When monoclinic NaInSb2 [P21, No. 4] is calculated with AMSET without the carriers' screening of phonons (r²SCAN's bands fitted to HSE06's, with spin-orbit coupling), the relative contribution of polar optical phonons to hole scattering in the pure crystal at 600 K is 90 %, the best-to-worst-axis S²σ ratio at 600 K from AMSET, at the hole concentration that maximises the best-axis S²σ is 1.4, the AMSET best-axis power factor S²σ at optimal hole doping at 600 K is 20.7 μW/(cm K²), the σ (p = 10¹⁹ cm⁻³, 600 K, AMSET) is 35 S/cm and the hole drift mobility μ computed using AMSET at a carrier density of 10¹⁹ cm⁻³ and 600 K is 22 cm2/V·s.

We ran AMSET without the carriers' screening of phonons (r²SCAN's bands fitted to HSE06's, with spin-orbit coupling) on TaRe5Te8 [P1] (temperature: 600, bands: hse06, carriers: holes, doping: 19) and found that its relative contribution of polar optical phonons to hole scattering in the pure crystal at 600 K is 65 %, its hole POP scattering rate at 600 K (undoped crystal) is 9.6 per ps and its thermoelectric power from AMSET for 10¹⁹ holes/cm³ at 600 K is 373 μV/K.

We ran AMSET without the carriers' screening of phonons (r²SCAN's bands fitted to HSE06's, with spin-orbit coupling) on hexagonal ZrI2 (zirconium diiodide) [P63/mmc, No. 194] (temperature: 600, bands: hse06, carriers: holes, doping: 19) and found that its relative contribution of polar optical phonons to hole scattering in the pure crystal at 600 K is 72 %, its hole POP scattering rate at 600 K (undoped crystal) is 1.1 per ps and its thermoelectric power from AMSET for 10¹⁹ holes/cm³ at 600 K is 407 μV/K.